Calculated properties

crystal & symmetry & case & theory & remark & result \\
\hline
monoclinic hafnium(IV) oxide & P2$_{1}$/c & iridium interstitial (Ir$_{i}$), N↑ − N↓ equivalent to 1 μB at q = 0 and 0 μB at q = -1, higher-lying local minimum at q = 0 & DFT-r2SCAN & one charge is never the lowest (negative U); the carrier changes its orbital on the way; the host also self-traps holes; from an extrapolated curve; such barriers missed their lab check, and real ones can be far lower & classical capture barrier from the configuration-coordinate curves (hole capture at charge -1) 0.65 eV \\
beta-trisilicon tetranitride & - & titanium interstitial (Ti$_{i}$), N↑ − N↓ equivalent to 2 μB at q = 0 and 1 μB at q = -1, higher-lying local minimum at q = 0 & HISS & one charge is never the lowest (negative U); the carrier changes its orbital on the way; from an extrapolated curve; such barriers missed their lab check, and real ones can be far lower & classical capture barrier from the configuration-coordinate curves (electron capture at charge 0) 0.43 eV \\
low quartz (silicon(IV) oxide) & - & iridium substitutional on silicon (IrSi), N↑ − N↓ equivalent to 0 μB at q = +1 and 1 μB at q = 0, higher-lying local minimum at q = 0 & DD-r2SCAN & a lower electronic state was found; the carrier changes its orbital on the way; such barriers missed their lab check, and real ones can be far lower & classical capture barrier from the configuration-coordinate curves (hole capture at charge 0) 1.80 eV; Marcus capture barrier (hole capture at charge 0) 0.84 eV \\
4H-carborundum & - & osmium substitutional on silicon (OsSi), Si site with quasi-cubic stacking, spin magnetic moments of 1 μB in the +1 charge state and 0 μB in the 0 charge state, with the 0 state in a metastable atomic configuration & DFT-HSE06 & from an extrapolated curve; such barriers missed their lab check, and real ones can be far lower & classical capture barrier from the configuration-coordinate curves (hole capture at charge 0) 0.77 eV \\
monoclinic ZrO2 & P21/c & Te on O's site, on the O site with 4 Zr neighbours at a mean 2.21 Å, net spin 1 μB at charge +3 and 0 μB at charge +2, in a metastable form at charge +2 & DD-r2SCAN & it has rearranged away from the named sites; one charge is never the lowest (negative U); such barriers missed their lab check, and real ones can be far lower & classical capture barrier from the configuration-coordinate curves (electron capture at charge +3) 0.78 eV; Marcus capture barrier (electron capture at charge +3) 0.74 eV \\
gallium mononitride & - & ruthenium interstitial (Ru$_{i}$), N↑ − N↓ equivalent to 1 μB at q = +1 and 0 μB at q = 0, higher-lying local minimum at q = +1 & DD-r2SCAN & one charge is never the lowest (negative U); the spin is unsure; such barriers missed their lab check, and real ones can be far lower & classical capture barrier from the configuration-coordinate curves (electron capture at charge +1) 0.14 eV; Marcus capture barrier (electron capture at charge +1) 0.15 eV; Marcus capture barrier (hole capture at charge 0) 2.08 eV \\
beta-Ga2O3 & C2/m & Ag on Ga's site, on the Ga site with 6 O neighbours at a mean 2.00 Å, net spin 2 μB at charge 0 and 1 μB at charge -1 & HISS & the host also self-traps holes; such barriers missed their lab check, and real ones can be far lower & classical capture barrier from the configuration-coordinate curves (hole capture at charge -1) 0.79 eV; Marcus capture barrier (hole capture at charge -1) 0.54 eV \\
elemental silicon & - & arsenic–vacancy pair (E center) (AsSi–VSi), μ$_{tot}$(q = 0) = 1 μB, μ$_{tot}$(q = -1) = 0 μB & DFT-HSE06 & the spin is unsure; such barriers missed their lab check, and real ones can be far lower & classical capture barrier from the configuration-coordinate curves (electron capture at charge 0) 0.06 eV; Marcus capture barrier (electron capture at charge 0) 0.00 eV \\
sapphire (aluminum(III) oxide) & - & osmium substitutional on aluminum (OsAl), N↑ − N↓ equivalent to 1 μB at q = -4 and 2 μB at q = -5, higher-lying local minimum at q = -4 & DD-r2SCAN & one charge is never the lowest (negative U); the same atoms are lower as another defect; an unsure charge correction; such barriers missed their lab check, and real ones can be far lower & classical capture barrier from the configuration-coordinate curves (electron capture at charge -4) 0.02 eV; Marcus capture barrier (electron capture at charge -4) 0.05 eV \\
wurtzite ZnO & P63mc & vacancy of O, net spin 0 μB at charge +2 and 1 μB at charge +1 & DFT-HSE06 & one charge is never the lowest (negative U); such barriers missed their lab check, and real ones can be far lower & classical capture barrier from the configuration-coordinate curves (hole capture at charge +1) 0.11 eV \\
aluminium nitride & - & carbon interstitial (C$_{i}$), N↑ − N↓ equivalent to 2 μB at q = 0 and 1 μB at q = -1, higher-lying local minimum at q = 0 & DD-r2SCAN & the spin is unsure; such barriers missed their lab check, and real ones can be far lower & classical capture barrier from the configuration-coordinate curves (electron capture at charge 0) 0.37 eV; Marcus capture barrier (electron capture at charge 0) 0.35 eV; Marcus capture barrier (hole capture at charge -1) 1.87 eV \\
zinc-blende Si$_{0.5}$Ge$_{0.5}$ & - & fluorine interstitial (F$_{i}$), ordered compound, not a random alloy, M$_{tot}$(q = +1) = 0 μB, M$_{tot}$(q = 0) = 1 μB & DFT-r2SCAN & the same atoms are lower as another defect; one charge is never the lowest (negative U); from an extrapolated curve; such barriers missed their lab check, and real ones can be far lower & classical capture barrier from the configuration-coordinate curves (electron capture at charge +1) 0.00 eV; Marcus capture barrier (electron capture at charge +1) 0.00 eV; Marcus capture barrier (hole capture at charge 0) 0.15 eV \\